A (110)-oriented slab of ThSb (thickness t ≈ 11 Å) was studied in r2SCAN, where its work function equals 3.48 eV.